Calculated properties

* m-zirconium oxide, Ga at the Zr position, charge +2, spin 3/2, about C1 symmetry, nucleus: O with 2 Zr at 2.05 to 2.11 Å and 1 O at 2.30 Å, 3.07 Å from the atom with the most spin: r2SCAN on HSE06 geometries (remark: a lower, rearranged state exists; in a test radical the isotropic part was over 25% off the all-electron value) isotropic hyperfine interaction with the oxygen-17 nucleus -26.6 MHz, anisotropic part b of the ¹⁷O hyperfine interaction (A∥ = a_iso + 2b) -30.8 MHz
* HZO (#7), S at the O position, polar orthorhombic phase, Hf and Zr in alternate (001) planes, charge +1, spin 1/2, on the O site with 2 Hf and 1 Zr at a mean 2.11 Å, about C1 symmetry, nucleus: O with 2 Zr at 2.14 to 2.28 Å and 2 Hf at 2.15 to 2.30 Å, 2.75 Å from the atom with the most spin: HSE (remark: this charge is never the stable one) isotropic hyperfine interaction with the oxygen-17 nucleus -17.0 MHz, anisotropic part b of the ¹⁷O hyperfine interaction (A∥ = a_iso + 2b) -9.18 MHz, ¹⁷O nuclear quadrupole coupling e²Qq/h 1.05 MHz, EFG asymmetry (Vxx − Vyy)/Vzz 0.81, Voronoi spin population of the atom 0.056 electrons, PAW-sphere s spin population of the atom 0.002 electrons
* tetragonal SrTiO3 (I4/mcm), Na on Sr's site next to Sc on Ti's site, charge -1, spin 1/2, about C1 symmetry, nucleus: O with 2 Ti at 2.05 to 2.07 Å, 1 Na at 2.74 Å and 2 Sr at 2.74 to 2.81 Å, with the most spin: r2SCAN on HSE06 geometries (remark: this charge is never the stable one; some of the distortion may be the host's own; in a test radical the isotropic part was over 25% off the all-electron value) isotropic hyperfine interaction with the oxygen-17 nucleus -70.5 MHz, anisotropic part b of the ¹⁷O hyperfine interaction (A∥ = a_iso + 2b) -89.7 MHz
* monoclinic hafnium dioxide (#14), Ag at the Hf position, charge -2, spin 1/2, about C1 symmetry, nucleus: O with 3 Hf at 2.13 to 2.19 Å and 1 Ag at 2.23 Å, 2.23 Å from the atom with the most spin: DD-PBE0 on HSE06 geometries isotropic hyperfine interaction with the oxygen-17 nucleus -47.9 MHz, anisotropic part b of the ¹⁷O hyperfine interaction (A∥ = a_iso + 2b) -19.3 MHz, ¹⁷O nuclear quadrupole coupling e²Qq/h -1.52 MHz, Voronoi spin population of the atom 0.112 electrons
* corundum (aluminium oxide), pair made of Ga at the Al position and a native O interstitial, charge +1, spin 1/2, about C1 symmetry, nucleus: O with 3 Al at 1.87 to 1.99 Å and 1 Ga at 1.90 Å, 2.36 Å from the atom with the most spin: PBEsol on HSE06 geometries isotropic hyperfine interaction with the oxygen-17 nucleus -5.76 MHz, anisotropic part b of the ¹⁷O hyperfine interaction (A∥ = a_iso + 2b) -7.21 MHz, ¹⁷O nuclear quadrupole coupling e²Qq/h -2.64 MHz, Voronoi spin population of the atom 0.042 electrons
* C-type yttrium(III) oxide, pair made of Ge at the Y position and a native O interstitial, charge +2, spin 1/2, on the Y site with 6 O at a mean 2.28 Å, about C1 symmetry, nucleus: O with 3 Y at 2.26 to 2.35 Å and 1 O at 2.58 Å, with the most spin: HSE isotropic hyperfine interaction with the oxygen-17 nucleus -42.2 MHz, anisotropic part b of the ¹⁷O hyperfine interaction (A∥ = a_iso + 2b) -123 MHz, ¹⁷O nuclear quadrupole coupling e²Qq/h -14.7 MHz, EFG asymmetry (Vxx − Vyy)/Vzz 0.06, Voronoi spin population of the atom 0.834 electrons, PAW-sphere s spin population of the atom 0.011 electrons
* MgO (Fm-3m), Ga on Mg's site next to Ga on Mg's site, charge -1, spin 1/2, about C2h symmetry, nucleus: O with 5 Mg at 2.01 to 2.11 Å, 2.44 Å from the atom with the most spin, mean of 2 alike: PBEsol on HSE06 geometries (remark: this charge is never the stable one) isotropic hyperfine interaction with the oxygen-17 nucleus -46.4 MHz, anisotropic part b of the ¹⁷O hyperfine interaction (A∥ = a_iso + 2b) -6.57 MHz, ¹⁷O nuclear quadrupole coupling e²Qq/h 0.12 MHz, Voronoi spin population of the atom 0.048 electrons